Simulation summary

| Compound | Symmetry | Method | Remark | Average volume per atom [Å^3/atom] |
|---|---|---|---|---|
| AlGa4AuSb6 | P3m1 | PBEsol | - | 28.6 |
| CoMo3 | Pm-3n | LDA | doubtful | 13.8 |
| HgGa2Se2 | R-3m | r2SCAN | - | 27.7 |
| TiSn4S4Se6 | P3m1 | rVV10 | - | 24.9 |